amorphous In-Ga-Zn oxide (In:Ga:Zn = 1:2:1), In atom (bonded to 6 O at 2.09 to 2.36 Å), defect-free, quenched sample 5
functional: HSE06 on r2SCAN geometries
remark: such values missed their lab check, which had only other elements; a learned potential made the glass
¹¹⁵In quadrupolar coupling constant C_Q: 248 MHz

titanium monosilicide (#62), Cr diffusing by the vacancy mechanism, Ti-site substitution plus Ti vacancy, b < c < a cell convention, element-rich limits at the elemental phases or spontaneous vacancy onset, ignoring other compounds
functional: PBEsol on r2SCAN geometries
remark: the same calculation in r2SCAN missed its lab check; diffusion in real samples may be far faster
Q with thermal equilibrium vacancies (Ti-rich limit): 6.38 eV
Q with thermal equilibrium vacancies (Si-rich limit): 4.67 eV

hydroxylated monoclinic HfO2(-111), with 2.3 terminal OH, 2.3 bridging OH and 2.3 H2O per nm², one impact of a neutral 50 eV Ar atom, incident along the normal, aimed at a point 0.1 Å from the highest Hf atom, on a line that passes 1.78 Å from O 1.0 Å below the top and 0.10 Å from Hf 2.1 Å below the top, slab at 0 K, depths below the host's highest atom, negative above it
functional: r2SCAN molecular dynamics
remark: the pseudopotentials make the closest collision's repulsion too high; one trajectory, not a mean
nearest-neighbor distance of the projectile at t = 0.8 fs: 3.51 Å
nearest-neighbor distance of the projectile at t = 5 fs: 3.01 Å
nearest-neighbor distance of the projectile at t = 9.2 fs: 2.58 Å
nearest-neighbor distance of the projectile at t = 13.4 fs: 2.24 Å
nearest-neighbor distance of the projectile at t = 17.6 fs: 1.83 Å
nearest-neighbor distance of the projectile at t = 23.1 fs: 1.38 Å

clean (111) surface of rhodium, C atom (in a molecule with no bond to the surface; bonded to 3 H and C; one of 4 alike) of intact adsorbed SiH3(NiPr2), coverage = 1.01/nm2
functional: r2SCAN on r2SCAN+rVV10 geometries
remark: at best metastable, as a reacted form is lower
net Bader charge of the carbon atom in the ground state: -0.03 e
q_Bader(C) with the core hole (hole charge included): -1.11 e
Bader electrons gained by the adsorbate upon core-hole creation (overestimates the charge transfer): 0.33
difference between the highest and lowest initial-state C 1s shifts of like atoms: 0.21 eV

titanium nitride (#225), one excess Nb atom, kick-out configuration on an Ti site
functional: DFT-r2SCAN
Bader charge on Nb: 1.79 e
local magnetic moment on Nb: 0 Bohr magnetons
defect relaxation volume: 23.8 Å3
d_min(Nb-N): 2.17 Å

wurtzite ZnO, clean (10-10) surface, ordered monolayer of the thiol C6H5F9S (R-SH → RS* + H*, R = 1H,1H,2H,2H-perfluorohexyl, H* on a surface anion), 2.98 molecules/nm², 1 per cell
functional: rev-vdW-DF2
number of gauche torsions along the tails, Ng: 0 per cell
⟨N_bonds⟩ (molecule–surface): 2 per molecule
mean S_ads–Zn_surf bond length: 2.40 Å

reaction Ni(CH2CHCH2)(Cp)* → Ni(CH2CHCH)(Cp)* + H* on Ni/Si-terminated NiSi(111) precovered with 4.3 I per nm², surface cell area 1.16 nm²
functional: harmonic transition-state theory on rev-vdW-DF2
remark: this method missed its lab check on clean surfaces' barriers; the layer rearranges into a higher form than its reference, and a lower one may exist; may be too fast, as any rise to the separated fragments isn't counted
log10(k1/s⁻¹), forward step, T = 200 °C: 4.1
log10(k1/s⁻¹), forward step, T = 300 °C: 5.8
log10(k1/s⁻¹), forward step, T = 400 °C: 7.0

reaction Ti(cyclo[CCHCHCHCH])(Cp)* → Ti(Cp)* + cyclo[CCHCHCHCH]* on Si/Ti-terminated C54-TiSi2(131) (axes a < b < c)
functional: harmonic transition-state theory on rev-vdW-DF2
remark: this method missed its lab check on barriers; an adsorbate's ring lies on the surface, and has nearly left its metal; the saddle has no imaginary mode on a rigid slab
log10(k1/s⁻¹), forward step, T = 200 °C: 6.6
log10(k1/s⁻¹), forward step, T = 300 °C: 7.7
log10(k1/s⁻¹), forward step, T = 400 °C: 8.5

amorphous In-Ga-Zn oxide (In:Ga:Zn = 2:1:3), Zn atom (bonded to 4 O at 1.95 to 2.05 Å), defect-free, quenched sample 3
functional: HSE06 on r2SCAN geometries
remark: such values missed their lab check; a learned potential made the glass
⁶⁷Zn NQCC (C_Q): -18.2 MHz

2H-tungsten diselenide, O at the Se position adjacent to a vacant W site, 2H polytype, at the measured lattice, charge -1, Cs symmetry, local vibrational mode: the highest of 4
functional: DFT-HSE06
remark: the ground state's spin is unsure
wave number within the harmonic approximation: 618 cm-1

4H-silicon carbide, C antisite on the Si site adjacent to Ga at the Si position, 4H polytype, charge 0, spin 1/2, on the hexagonal site of Si and the quasi-cubic site of Si, about Cs symmetry, nucleus: Si with 4 C at 1.87 to 1.93 Å, 1.93 Å from the atom with the most spin, mean of 2 alike
functional: DFT-HSE06
remark: the isotropic part lacks core polarization
smallest-magnitude principal value of the ²⁹Si hyperfine tensor: 23.8 MHz
²⁹Si hyperfine parameter A2 (principal values ordered by magnitude): 26.6 MHz
²⁹Si principal hyperfine coupling constant of largest magnitude: 28.2 MHz

amorphous In-Ga oxide (In:Ga = 3:1), In atom (bonded to 5 O; to 6 O without the defect; 2.57 Å from the defect) at an O vacancy (charge 0; the missing O was bonded to 3 In; nearest metals In at 1.6 Å, In at 2.2 Å, In at 2.6 Å, In at 2.8 Å and Ga at 3.0 Å)
functional: DFT-r2SCAN
remark: such values missed their lab check, which had only other elements; a learned potential made the glass
¹¹⁵In quadrupolar coupling constant C_Q: 242 MHz
EFG asymmetry parameter η: 0.60

zinc blende SiGe, P at the Si position adjacent to a vacant Ge site, atomically ordered alloy, net magnetization 1 μB/cell (q = 0), 0 μB/cell (q = -1)
functional: HISS
remark: the same atoms are lower as another defect; such barriers missed their lab check, and real ones can be far lower
classical electron trapping barrier from configuration-coordinate potential energy curves, defect charge 0 before capture: 0.94 eV
electron capture barrier from Marcus theory (initial charge state 0): 0.03 eV

aqueous Si(OH)2F-OSiH3 + HF reaction (Si–O cleavage, SiO2 cluster model), 4 additional explicit H₂O, etchant at 1 mol L⁻¹, associative reaction path
functional: ωB97M-V/SMD//B3LYP-D4
remark: this method missed its lab check; the change with temperature is unreliable
effective activation Gibbs energy at 80 °C (maximum rise above the lowest preceding minimum, reactants included): 50.5 kJ/mol
log10(k_Eyring/s⁻¹) per bond at 80 °C with 1 mol/L etchant: 5.4

Pca2₁ HfO2 with Sr on 3.12% and W on 3.12% of the cation sites, unstressed, one Hf30SrWO64 SQS, uniform polarization inversion, SA-type oxygen displacement across the cation planes, Pbcm structure on the path
functional: HSE06 on r2SCAN+rVV10 geometries
calculated energy band gap (at the transition state): 3.79 eV

Nb4N3 (I4/mmm), V migration by the interstitial mechanism
functional: DFT-r2SCAN
remark: not checked against measurements
activation energy for migration in three dimensions: 2.54 eV
formation energy of the highest transition state for V migration, referenced to bulk V: 7.72 eV